First-principles data

crystal & symmetry & case & method & remark & highest phonon wavenumber at q = 0 (without LO–TO splitting) [cm^-1] \\
\hline
Hf2Pt2ZnHg & C2/m & +1.6% biaxial strain in the (001) plane & DFT (PBEsol) & without LO-TO splitting & 208 \\